Calculated properties

## monoclinic hafnium oxide [P2_1/c], interstitial tantalum atom (Ta_i), 0 charge state, S = 1/2, symmetry close to C1
PBEsol on HSE06 geometries results
net spin on all the Hf atoms: 0.36 electrons
net spin on all the O atoms: 0.29 electrons
net spin on all the Ta atoms: 0.35 electrons